DFT results

With r2SCAN, we obtain for BaAu6Ga2Ge2 (P-1) a width of the photon-energy range with hyperbolic dispersion of 0.00 eV and an average interband ε₂ between 800 and 2500 nm of 37.
Calculations on NiIr2Zn3 (Cmmm, orthorhombic) with r2SCAN yield a width of the photon-energy range with hyperbolic dispersion of 0.00 eV and an average interband ε₂ between 800 and 2500 nm of 22.
With r2SCAN, we obtain for V4GeC2 (R-3m, rhombohedral) a width of the photon-energy range with hyperbolic dispersion of 0.00 eV and an average interband ε₂ between 800 and 2500 nm of 39.
Calculations on Ag2Zn6Ga3 (P-1, triclinic) with r2SCAN yield a width of the photon-energy range with hyperbolic dispersion of 0.00 eV and an average interband ε₂ between 800 and 2500 nm of 75.
Calculations on LaZn2Ga4 (Cmmm, orthorhombic) with r2SCAN yield a width of the photon-energy range with hyperbolic dispersion of 0.00 eV and an average interband ε₂ between 800 and 2500 nm of 59.
Calculations on La4HfN5 (I4, tetragonal) with r2SCAN yield a width of the photon-energy range with hyperbolic dispersion of 0.00 eV and an average interband ε₂ between 800 and 2500 nm of 2.8.
Calculations on Sr6Zn5Al (Cmmm, orthorhombic) with r2SCAN yield a width of the photon-energy range with hyperbolic dispersion of 0.00 eV and an average interband ε₂ between 800 and 2500 nm of 28.
Calculations on Mg2Pd2Al (C2/c, monoclinic) with r2SCAN yield a width of the photon-energy range with hyperbolic dispersion of 0.00 eV and an average interband ε₂ between 800 and 2500 nm of 49.